Calculated properties

| Compound | Space group | Case | Functional | Theoretical direct band gap [eV] |
|---|---|---|---|---|
| strontium hexafluoroplumbate | R3̄ | - | HSE06 hybrid DFT | 5.982 |
| SiGe₇ | P4̄m2 | +3% uniaxial strain along [001] | M06 | 1.064 |